1. free-standing HfO₂ slab (parent phase: polar orthorhombic Pca21, orientation: (001), cation layers: 6), unpassivated film, in-plane lattice biaxially strained by +3%, c is the polar axis, surface names follow its pre-relaxation polarization: r²SCAN+rVV10 (remark: not checked against measurements; the film left that phase as it relaxed, and what it became depends on the search) cation interlayer distance d_1,2, counted from the positive polar face 2.176 Å, cation interlayer distance d_2,3, counted from the positive polar face 2.773 Å, cation interlayer distance d_3,4, counted from the positive polar face 2.222 Å, cation interlayer distance d_4,5, counted from the positive polar face 2.773 Å, cation interlayer distance d_5,6, counted from the positive polar face 2.176 Å
2. t-Hf₀.₅Zr₀.₅O₂ (001) slab in vacuum (P42/nmc, 6 cation layers), indices based on a 3.6 × 3.6 × 5.2 Å unit cell, alternating Hf/Zr layers, 1 substitution(s) of 2 Cl for one O per 26 Å² on each side: r²SCAN+rVV10 (remark: not checked against measurements; the film left that phase as it relaxed, and what it became depends on the search) d_1,2 (cation layers numbered from the surface, mean of both surfaces) 2.454 Å, d_2,3 (cation layers numbered from the surface, mean of both surfaces) 2.593 Å, d_3,4 (cation layers numbered from the surface, mean of both surfaces) 2.595 Å
3. a free-standing (111) film of 5 cation layers cut from polar orthorhombic (Pca21) ZrO2, polar axis c, with 1 × (O added as a peroxide) on each face per 46 Å² cell: r²SCAN+rVV10 (remark: not checked against measurements; it may have no barrier to the lower form; only metastable) cation interlayer distance d_1,2, counted from the positive polar face 3.004 Å, cation interlayer distance d_2,3, counted from the positive polar face 2.984 Å, cation interlayer distance d_3,4, counted from the positive polar face 2.987 Å, cation interlayer distance d_4,5, counted from the positive polar face 3.003 Å
4. substrate-free ultrathin film of anatase-type TiO₂ (parent space group I41/amd, (101) orientation, 4 cation layers), 2×1 lateral supercell (A = 39 Å²), top and bottom surfaces each carrying 1 H₂O: r²SCAN+rVV10 (remark: not checked against measurements) d_1,2 (cation layers numbered from the surface, mean of both surfaces) 3.525 Å, d_2,3 (cation layers numbered from the surface, mean of both surfaces) 3.497 Å
5. free-standing GeO₂(001) thin film (rutile, P42/mnm, 16 cation layers), clean surface: r²SCAN+rVV10 (remark: not checked against measurements) d_1,2 (cation layers numbered from the surface, mean of both surfaces) 1.058 Å, d_2,3 (cation layers numbered from the surface, mean of both surfaces) 1.683 Å, d_3,4 (cation layers numbered from the surface, mean of both surfaces) 1.320 Å, d_4,5 (cation layers numbered from the surface, mean of both surfaces) 1.508 Å, d_5,6 (cation layers numbered from the surface, mean of both surfaces) 1.400 Å, d_6,7 (cation layers numbered from the surface, mean of both surfaces) 1.461 Å